## hydroxylated monoclinic HfO2(-111), with 2.3 terminal OH and 2.3 bridging OH per nm², MoO2Cl2 adsorbed on a full inhibitor layer of aniline (bound by aniline + OH* → C6H6N* + H2O; 4.6 per nm²), 1.31 nm² cell
optB88-vdW//r2SCAN+rVV10 results
remark: not checked against measurements
non-dissociative adsorption energy (negative if bound): -0.41 eV